{"compound": "bare Ru(0001) vs. amorphous Si3N4 (4.3 nm⁻² NH2, 4.3 nm⁻² NH)", "system": "initial uptake of tricarbonyl(2,3-dimethylbutadiene)ruthenium after the inhibitor butanal (100 Pa; a full layer wherever it stays), precursor at 10 Pa", "method": "transition-state theory on rev-vdW-DF2//r2SCAN+rVV10 (no better than guessing on published processes)", "remark": "this method missed its lab check on sticking probabilities; first steps on ideal surfaces, not a film's selectivity; one patch of a glass that a learned potential made; the slab has a lower form; this approach missed its lab check on selectivity; uptake on Ru(0001) may be too high", "log10 uptake rate on Ru(0001) minus log10 uptake rate on Si3N4 at 150 °C": -0.4, "log10 uptake rate on Ru(0001) minus log10 uptake rate on Si3N4 at 250 °C": -0.8, "log10 uptake rate on Ru(0001) minus log10 uptake rate on Si3N4 at 350 °C": -1.9}